(100) BiLiSeTe surface (Pmn2₁), film thickness 4.5 Å by HSE06@PBE -> computed band gap 1.80 eV
Nb2Cr2CN (P4mm), (110) surface, 4.3 Å film by PBE (remark: doubtful) -> density of states within about 0.2 eV of the Fermi level 0.571 states/eV per atom
(112̄0) Sn₂GeSi surface (P3m1), slab thickness 6.3 Å, H-passivated by r2SCAN -> ionization energy 5.13 eV
Al₂ZnO₄ spinel (Fd3̄m), neutral Al antisite on the Zn site, 28-atom cell, μ_i = μ_i(pure element) by SevenNet-l3i5 (machine-learned potential) -> defect formation energy -0.50 eV
(100) NbTiGe₂Si₂ surface (C2), film thickness 8.6 Å by PBEsol -> work function 4.37 eV
ZnAl₃ (P6₃/mmc) by SevenNet-0 (machine-learned potential) -> bulk modulus 64 GPa
SnSiO₄ (C222₁) by LDA (remark: doubtful: it includes the strain energy of another functional's geometry) -> energy of formation -2.28 eV/atom
Ga4SbAs3 (P-43m) by PET-MAD-S 1.6 (machine-learned potential) -> volume 24.3 Å³/atom
NiHf, (001) surface slab, with a thickness of about 8 Å by LDA -> work function 4.30 eV
Mg3ZnF8 (Immm) by PET-MAD-S 1.6+D3(BJ) (machine-learned potential) -> shear modulus (Hill average) 57.00 GPa, Young's modulus (Hill average) 145.6 GPa, highest zone-centre vibration of the computed cell 533.4 cm⁻¹, energy of mixing from ZnF2 and MgF2 in the P42/mnm structure 2.726 meV/atom
NbSTe (R3m), isolated sheet, thickness 1 layer by vdW-DF-C09 -> cleavage energy 0.54 J/m2
nevskite (BiSe) (P-3m1), neutral C interstitial, 36-atom cell by PBE+D3(BJ) (remark: doubtful: the moment doesn't fit the electron count, so bands are partly filled on this k-mesh) -> net spin moment of the cell 1.555 μB, largest spin moment on one atom 0.211 μB
MoNbAs2 (P-3m1), (10-10) surface, 8.6 Å film by PBEsol -> surface energy 1.64 J/m2
β-MgCl2 (P-3m1), sheet, 1 layer by PBE+D3(BJ) -> energy of formation -1.95 eV/atom
(110) alpha-InCuSe₂ surface, film thickness 8.2 Å by PBE+D3 (remark: doubtful: it includes the strain energy of another functional's geometry) -> surface energy 0.59 J/m2
(110) Au₂Ti surface (I4/mmm), film thickness 4.8 Å by PBEsol -> surface energy 1.36 J/m2
Ga2Al3As5 (Cm), neutral F interstitial, 30-atom cell, from the pure elements by SevenNet-0+D3(BJ) (machine-learned potential) -> defect formation energy -2.25 eV
BiSb3Se3Te3 (Cm), sheet, 1 layer by SevenNet-l3i5+D3(BJ) (machine-learned potential) -> cleavage energy 0.41 J/m2
clinocervantite (SbO₂), (001) facet, film thickness 6.5 Å by MACE-MPA-0 (machine-learned potential) -> surface energy 1.22 J/m2
(101̄0) hexagonal antiperovskite Ba₃NBi surface, film thickness 20.2 Å by AM05 (remark: doubtful: it includes the strain energy of another functional's geometry) -> surface energy 0.46 J/m2
(111) SrH₂ surface (Fm3̄m), film thickness 10.2 Å by PBE+D4 -> surface energy 0.43 J/m2
ZrHfSiGe (Pmn2₁) by RPBE -> computed band gap 0.00 eV
K₃P (P6₃/mmc) by PBE -> volume 36.1 Å³/atom
In2AlSb3 (I-4m2), (100) surface, 4.6 Å film by PBEsol+D3(BJ) -> computed smallest direct gap 1.068 eV
(010) IrTiO₄ surface (P2₁/c), film thickness 6.9 Å by PBEsol -> density of states within about 0.2 eV of the Fermi level 0.570 states/eV per atom
HfGeSi (F222) by PBE -> computed band gap 0.00 eV
Mg₃SiGe₂N₆ (P31m) by PBEsol -> computed band gap 0.53 eV
Sc₂YSb₃ (Immm) by PBE -> computed band gap 0.00 eV
full-Heusler CrCo₂Si by PBE -> density of states within about 0.4 eV of the Fermi level 0.611 states/eV per atom, spin polarisation near the Fermi level 73.68 %, largest spin moment on one atom 2.036 μB
(112̄0) Ta₂CS surface (R3̄m), film thickness 14.6 Å by PBEsol -> surface energy 2.31 J/m2
NiCo₄La (Cmmm) by r2SCAN -> density of states within about 0.4 eV of the Fermi level 0.886 states/eV per atom, spin polarisation near the Fermi level -67.73 %, largest spin moment on one atom 1.706 μB
Ga₂InAs₂Sb (P3m1), neutral Sb antisite on the In site, 24-atom cell, μ_i = μ_i(pure element) by PET-OMAD-S (machine-learned potential) -> defect formation energy 1.44 eV